Computed values

We ran r2SCAN ΔSCF on r2SCAN+rVV10 geometries on an Al atom (bonded to 2 C and Cl, and to N of the surface) of intact adsorbed AlMe2Cl on NH2/H-terminated Si(100)-(2×1) (one of each per dimer, all NH2 on the same side of the dimer row) (surface concentration Γ = 0.85 nm⁻²) (remark: not checked against measurements) and found that its Al 2p3/2 CLS (reference: Al bonded to 2 C and Cl in AlMe2Cl gas) is -3.10 eV, its initial-state part of the Al 2p3/2 shift (relative to Al bonded to 2 C and Cl in gaseous AlMe2Cl) is -1.56 eV and its final-state (screening) part of the Al 2p3/2 shift (relative to Al bonded to 2 C and Cl in gaseous AlMe2Cl) is -1.54 eV.